Calculated properties

Q: What does DFT (r2SCAN) give for a hydroxyl's O at interstitial H (charge -1; with two electrons trapped on metals) in amorphous In-Ga-Zn oxide (In:Ga:Zn = 1:1:2) (remark: such values missed their lab check; a learned potential made the glass; some sites may ionize in a larger cell; some sites aren't minima in HSE06; most sites include a lasting rearrangement of the glass; most sites are probably less stable than at charge +1)?
A: The mean abs(C_Q) of ¹⁷O over 21 sites is 5.54 MHz, the ¹⁷O NMR quadrupolar coupling magnitude abs(C_Q), lowest of 21 sites is 2.83 MHz, the greatest magnitude of C_Q = e²qQ/h for ¹⁷O among 21 sites is 7.17 MHz, the site-to-site variation in the absolute ¹⁷O quadrupole coupling constant C_Q (1σ, 21 sites) is 1.08 MHz, the size of the quadrupole coupling C_Q of ¹⁷O (mean over the 4 sites where it's bonded to 1 In, 1 Ga and 1 Zn) is 5.01 MHz and the average absolute ¹⁷O quadrupole coupling constant C_Q for the 9 sites where O is bonded to 1 In and 2 Zn is 5.55 MHz.

Task: estimate the HSE06 on r2SCAN geometries result for the O atom (of those within 4 Å) whose 1s level changes most at an O vacancy (charge +2) in a-InGaZnO (In:Ga:Zn = 1:3:6) (remark: such values missed their lab check; a learned potential made the glass; some sites aren't minima in HSE06; some sites include a lasting rearrangement of the glass).
Answer: mean abs(C_Q) of ¹⁷O over 17 sites 3.97 MHz, ¹⁷O NMR quadrupolar coupling magnitude abs(C_Q), lowest of 17 sites 1.57 MHz, greatest magnitude of C_Q = e²qQ/h for ¹⁷O among 17 sites 6.48 MHz, site-to-site variation in the absolute ¹⁷O quadrupole coupling constant C_Q (1σ, 17 sites) 1.44 MHz, average absolute ¹⁷O quadrupole coupling constant C_Q for the 3 sites where O is bonded to 2 Ga and 1 Zn 5.11 MHz and size of the quadrupole coupling C_Q of ¹⁷O (mean over the 3 sites where it's bonded to 1 In, 1 Ga and 1 Zn) 5.22 MHz

Q: What does LAK on r2SCAN geometries give for the O atom (of those within 4 Å) whose 1s level changes most at an O vacancy (charge +2) in a-InGaZnO4 (remark: such values missed their lab check; a learned potential made the glass; some sites include a lasting rearrangement of the glass)?
A: The average absolute ¹⁷O quadrupole coupling constant C_Q for the 3 sites where O is bonded to 1 In and 2 Zn is 3.58 MHz.

Task: estimate the LAK on r2SCAN geometries result for the O atom (of those within 4 Å) whose 1s level changes most at an O vacancy holding one H (charge -1; with two electrons trapped on metals) in amorphous In-Ga-Zn oxide (In:Ga:Zn = 2:1:2) (remark: such values missed their lab check; a learned potential made the glass; most sites may ionize in a larger cell; some sites aren't minima in HSE06; some sites include a lasting rearrangement of the glass; most sites are probably less stable than at charge +1).
Answer: mean abs(C_Q) of ¹⁷O over 10 sites 3.71 MHz, ¹⁷O NMR quadrupolar coupling magnitude abs(C_Q), lowest of 10 sites 1.81 MHz, greatest magnitude of C_Q = e²qQ/h for ¹⁷O among 10 sites 5.95 MHz and site-to-site variation in the absolute ¹⁷O quadrupole coupling constant C_Q (1σ, 10 sites) 1.18 MHz

Q: What does HSE06 on r2SCAN geometries give for a hydroxyl's O at interstitial H (charge -1; with two electrons trapped on metals) in amorphous In-Ga-O with In:Ga = 3:1 (remark: such values missed their lab check; a learned potential made the glass; most sites may ionize in a larger cell; some sites aren't minima in HSE06; some sites include a lasting rearrangement of the glass; most sites are probably less stable than at charge +1)?
A: The mean abs(C_Q) of ¹⁷O over 15 sites is 5.57 MHz, the ¹⁷O NMR quadrupolar coupling magnitude abs(C_Q), lowest of 15 sites is 1.40 MHz, the greatest magnitude of C_Q = e²qQ/h for ¹⁷O among 15 sites is 7.36 MHz, the site-to-site variation in the absolute ¹⁷O quadrupole coupling constant C_Q (1σ, 15 sites) is 1.48 MHz, the size of the quadrupole coupling C_Q of ¹⁷O (mean over the 6 sites where it's bonded to 2 In) is 6.17 MHz and the size of the quadrupole coupling C_Q of ¹⁷O (mean over the 5 sites where it's bonded to 3 In) is 4.25 MHz.

Q: What does LAK on r2SCAN geometries give for a hydroxyl's O at an O vacancy holding two H (charge +2) in a-InGaZnO (In:Ga:Zn = 2:1:1) (remark: such values missed their lab check; a learned potential made the glass; some sites include a lasting rearrangement of the glass)?
A: The mean abs(C_Q) of ¹⁷O over 7 sites is 5.98 MHz, the ¹⁷O NMR quadrupolar coupling magnitude abs(C_Q), lowest of 7 sites is 4.94 MHz, the greatest magnitude of C_Q = e²qQ/h for ¹⁷O among 7 sites is 7.03 MHz and the site-to-site variation in the absolute ¹⁷O quadrupole coupling constant C_Q (1σ, 7 sites) is 0.71 MHz.

Q: What does DFT (r2SCAN) give for the O atom (of those within 4 Å) whose 1s level changes most at interstitial H (charge -1) in amorphous In-Zn oxide (In:Zn = 1:1) (remark: such values missed their lab check; a learned potential made the glass; some sites may ionize in a larger cell; some sites include a lasting rearrangement of the glass; most sites probably have a lower form)?
A: The mean abs(C_Q) of ¹⁷O over 16 sites is 3.20 MHz, the ¹⁷O NMR quadrupolar coupling magnitude abs(C_Q), lowest of 16 sites is 1.40 MHz, the greatest magnitude of C_Q = e²qQ/h for ¹⁷O among 16 sites is 5.97 MHz, the site-to-site variation in the absolute ¹⁷O quadrupole coupling constant C_Q (1σ, 16 sites) is 1.24 MHz, the average absolute ¹⁷O quadrupole coupling constant C_Q for the 3 sites where O is bonded to 2 In and 1 Zn is 5.23 MHz and the average absolute ¹⁷O quadrupole coupling constant C_Q for the 4 sites where O is bonded to 2 In and 2 Zn is 2.27 MHz.

Task: estimate the DFT (r2SCAN) result for the O atom (of those within 4 Å) whose 1s level changes most at an O vacancy (charge +2) in a-InGaZnO (In:Ga:Zn = 5:1:3) (remark: such values missed their lab check; a learned potential made the glass; some sites aren't minima in HSE06; some sites include a lasting rearrangement of the glass).
Answer: mean abs(C_Q) of ¹⁷O over 16 sites 3.21 MHz, ¹⁷O NMR quadrupolar coupling magnitude abs(C_Q), lowest of 16 sites 1.64 MHz, greatest magnitude of C_Q = e²qQ/h for ¹⁷O among 16 sites 5.75 MHz, site-to-site variation in the absolute ¹⁷O quadrupole coupling constant C_Q (1σ, 16 sites) 1.48 MHz, average absolute ¹⁷O quadrupole coupling constant C_Q for the 3 sites where O is bonded to 2 In and 2 Zn 2.31 MHz and average absolute ¹⁷O quadrupole coupling constant C_Q for the 4 sites where O is bonded to 3 In and 1 Zn 2.18 MHz

Task: estimate the LAK on r2SCAN geometries result for a hydroxyl's O at interstitial H (charge +1) in a-InGaZnO (In:Ga:Zn = 5:1:6) (remark: such values missed their lab check; a learned potential made the glass; some sites include a lasting rearrangement of the glass).
Answer: mean abs(C_Q) of ¹⁷O over 16 sites 5.78 MHz, ¹⁷O NMR quadrupolar coupling magnitude abs(C_Q), lowest of 16 sites 3.61 MHz, greatest magnitude of C_Q = e²qQ/h for ¹⁷O among 16 sites 7.37 MHz, site-to-site variation in the absolute ¹⁷O quadrupole coupling constant C_Q (1σ, 16 sites) 1.24 MHz, average absolute ¹⁷O quadrupole coupling constant C_Q for the 8 sites where O is bonded to 2 In and 1 Zn 5.71 MHz and average absolute ¹⁷O quadrupole coupling constant C_Q for the 5 sites where O is bonded to 1 In and 2 Zn 5.43 MHz

Task: estimate the DFT (r2SCAN) result for the O atom (of those within 4 Å) whose 1s level changes most at an O vacancy (charge 0) in amorphous Ga-Zn-O with Ga:Zn = 2:1 (remark: such values missed their lab check; a learned potential made the glass; some sites include a lasting rearrangement of the glass).
Answer: mean abs(C_Q) of ¹⁷O over 6 sites 4.87 MHz, ¹⁷O NMR quadrupolar coupling magnitude abs(C_Q), lowest of 6 sites 3.72 MHz, greatest magnitude of C_Q = e²qQ/h for ¹⁷O among 6 sites 6.00 MHz and site-to-site variation in the absolute ¹⁷O quadrupole coupling constant C_Q (1σ, 6 sites) 0.74 MHz

Q: What does DFT (r2SCAN) give for the O atom (of those within 4 Å) whose 1s level changes most at an O vacancy holding one H (charge -1; with two electrons trapped on metals) in a-InGaZnO (In:Ga:Zn = 10:1:1) (remark: such values missed their lab check; a learned potential made the glass; most sites may ionize in a larger cell; some sites include a lasting rearrangement of the glass; most sites are probably less stable than at charge +1)?
A: The mean abs(C_Q) of ¹⁷O over 9 sites is 3.84 MHz, the ¹⁷O NMR quadrupolar coupling magnitude abs(C_Q), lowest of 9 sites is 0.68 MHz, the greatest magnitude of C_Q = e²qQ/h for ¹⁷O among 9 sites is 6.28 MHz and the site-to-site variation in the absolute ¹⁷O quadrupole coupling constant C_Q (1σ, 9 sites) is 1.71 MHz.

Q: What does LAK on r2SCAN geometries give for the O atom (of those within 4 Å) whose 1s level changes most at an O vacancy holding one H (charge -1; with two electrons trapped on metals) in amorphous Ga-Zn-O with Ga:Zn = 1:2 (remark: such values missed their lab check; a learned potential made the glass; some sites may ionize in a larger cell; some sites include a lasting rearrangement of the glass; most sites are probably less stable than at charge +1)?
A: The mean abs(C_Q) of ¹⁷O over 5 sites is 3.44 MHz, the ¹⁷O NMR quadrupolar coupling magnitude abs(C_Q), lowest of 5 sites is 2.40 MHz, the greatest magnitude of C_Q = e²qQ/h for ¹⁷O among 5 sites is 5.32 MHz and the site-to-site variation in the absolute ¹⁷O quadrupole coupling constant C_Q (1σ, 5 sites) is 1.24 MHz.

Task: estimate the LAK on r2SCAN geometries result for a hydroxyl's O at an O vacancy holding two H (charge +2) in amorphous In-Ga-Zn oxide (In:Ga:Zn = 4:1:1) (remark: such values missed their lab check; a learned potential made the glass; some sites include a lasting rearrangement of the glass).
Answer: mean abs(C_Q) of ¹⁷O over 4 sites 5.28 MHz, ¹⁷O NMR quadrupolar coupling magnitude abs(C_Q), lowest of 4 sites 3.67 MHz, greatest magnitude of C_Q = e²qQ/h for ¹⁷O among 4 sites 6.43 MHz and site-to-site variation in the absolute ¹⁷O quadrupole coupling constant C_Q (1σ, 4 sites) 1.16 MHz

Q: What does HSE06 on r2SCAN geometries give for the O atom (of those within 4 Å) whose 1s level changes most at an O vacancy (charge +2) in amorphous In-Ga oxide (In:Ga = 2:1) (remark: such values missed their lab check; a learned potential made the glass; some sites aren't minima in HSE06; some sites include a lasting rearrangement of the glass)?
A: The mean abs(C_Q) of ¹⁷O over 7 sites is 3.95 MHz, the ¹⁷O NMR quadrupolar coupling magnitude abs(C_Q), lowest of 7 sites is 2.56 MHz, the greatest magnitude of C_Q = e²qQ/h for ¹⁷O among 7 sites is 6.23 MHz and the site-to-site variation in the absolute ¹⁷O quadrupole coupling constant C_Q (1σ, 7 sites) is 1.42 MHz.

Task: estimate the HSE06 on r2SCAN geometries result for the O atom (of those within 4 Å) whose 1s level changes most at an O vacancy (charge +2) in amorphous In-Zn oxide (In:Zn = 1:3) (remark: such values missed their lab check; a learned potential made the glass; some sites include a lasting rearrangement of the glass).
Answer: mean abs(C_Q) of ¹⁷O over 16 sites 3.07 MHz, ¹⁷O NMR quadrupolar coupling magnitude abs(C_Q), lowest of 16 sites 2.04 MHz, greatest magnitude of C_Q = e²qQ/h for ¹⁷O among 16 sites 5.22 MHz, site-to-site variation in the absolute ¹⁷O quadrupole coupling constant C_Q (1σ, 16 sites) 0.83 MHz, average absolute ¹⁷O quadrupole coupling constant C_Q for the 4 sites where O is bonded to 2 In and 2 Zn 2.77 MHz and average absolute ¹⁷O quadrupole coupling constant C_Q for the 6 sites where O is bonded to 1 In and 3 Zn 2.65 MHz

Task: estimate the HSE06 on r2SCAN geometries result for the O atom (of those within 4 Å) whose 1s level changes most at interstitial H (charge -1) in a-In2O3 (remark: such values missed their lab check; a learned potential made the glass; some sites include a lasting rearrangement of the glass; most sites probably have a lower form).
Answer: mean abs(C_Q) of ¹⁷O over 16 sites 3.43 MHz, ¹⁷O NMR quadrupolar coupling magnitude abs(C_Q), lowest of 16 sites 1.56 MHz, greatest magnitude of C_Q = e²qQ/h for ¹⁷O among 16 sites 5.14 MHz, site-to-site variation in the absolute ¹⁷O quadrupole coupling constant C_Q (1σ, 16 sites) 1.20 MHz, size of the quadrupole coupling C_Q of ¹⁷O (mean over the 6 sites where it's bonded to 3 In) 4.72 MHz and size of the quadrupole coupling C_Q of ¹⁷O (mean over the 10 sites where it's bonded to 4 In) 2.65 MHz